Simulation summary

| formula | space group | case | functional | WF [eV] |
|---|---|---|---|---|
| BaSrGa2Si2 | P-3m1 | (10-10) surface, ending in Ga (out of GaSi) over Si (out of GaSi) and BaSr | DFT (r2SCAN) | 3.79 |
| rhombohedral Al7Au3Sm | #167 | (10-11) slab, terminated by Al over Al, AuAl and Al | DFT (r2SCAN) | 4.38 |
| orthorhombic Ba3InPd3 | #63 | (100) slab, terminated by Ba3InPd3 over Ba3InPd3 | DFT (r2SCAN) | 2.51 |
| tetragonal As4Cu2ScY | #99 | (001) slab, terminated by half a plane of As over Sc | DFT (r2SCAN) | 5.06 |
| cubic B6Co21Ge2 | #225 | (111) slab, terminated by Ge over 3 B | DFT (r2SCAN) | 5.19 |
| trigonal In2NTi6 | #164 | (0001) slab, terminated by 2 Ti over TiIn | DFT (r2SCAN) | 4.19 |
| Y8C3O | R-3m | (0001) surface, ending in 4 Y over C3O | r2SCAN+rVV10 | 4.06 |
| SrAuIn | Pnma | (101) surface, ending in SrAu over Sr | DFT (r2SCAN) | 2.54 |
| orthorhombic CoNi2 | #71 | (011) slab, terminated by Ni over Co | DFT (r2SCAN) | 4.78 |
| trigonal MoNiP8 | #163 | (10-11) slab, terminated by 2 P over P | DFT (r2SCAN) | 4.64 |
| orthorhombic CuIrS4Sn | #74 | (100) slab, terminated by S over CuIrS2 | DFT (r2SCAN) | 6.03 |
| tetragonal CdCu4S8Sn2Zn | #111 | (110) slab, terminated by Cu4S4 over CdZnSn2S4 | DFT (r2SCAN) | 5.70 |
| B2 CuPd | - | (100) slab, terminated by Cu over Pd | DFT (r2SCAN) | 4.56 |
| rhombohedral Ni4O8Zn | #166 | (10-11) slab, terminated by O over O and ZnNi2 | DFT (r2SCAN) | 6.71 |
| tetragonal Ce2In8Ir | #123 | (001) slab, terminated by 2 In over CeIn | DFT (r2SCAN) | 4.21 |
| orthorhombic Mg5RhY | #63 | (001) slab, terminated by Mg over Mg and YRh | DFT (r2SCAN) | 3.28 |